Compound, Symmetry, System, Method, Remark, Result
V3MoRu12, Imm2, -, PBEsol, -, Voigt–Reuss–Hill shear modulus 141.9 GPa; Hill-averaged Young's modulus 369.0 GPa; maximum phonon frequency at Γ (simulation cell) 260.7 cm⁻¹; ν_VRH 0.300; polycrystalline longitudinal sound velocity 6.621 km s⁻¹; S-wave velocity of the polycrystalline material 3.540 km s⁻¹
LaPt4CuAlGa, P2/m, -, PBEsol, -, enthalpy of formation -0.78 eV atom⁻¹
CoAgCu3, R3m, -, PBEsol+DMFT, -, largest paramagnetic-state d-shell local moment at long times 1.112 μ_B; largest unscreened (instantaneous) d-shell local moment 1.700 μ_B
OsTlO3, R-3, "(11-20) surface, 10.7 Å film", HSE06, doubtful: the gap is so narrow that the bands may be crossed or inverted, calculated lowest direct bandgap 0.115 eV
V2WSi2, P4/mbm, -, r²SCAN+SOC, -, average DOS within approximately ±0.2 eV of the Fermi level 0.708 states/eV per atom
CsK3Mg2Pb2, Pm, "Sc substituting for Mg, 1 in 8", HSE06, doubtful: it includes the strain energy of another functional's geometry, ΔE_sub 0.96 eV
InMoO4F, C2/m, "oxygen-site arsenic (site 3 of 3), sublattice concentration 1/16", LDA, doubtful: it includes the strain energy of another functional's geometry, ΔE_sub 5.35 eV
TaVGe, Pnma, "vanadium-site zirconium, doped with 12.5% zirconium", r²SCAN+SOC, -, average DOS within approximately ±0.4 eV of the Fermi level 0.396 states/eV per atom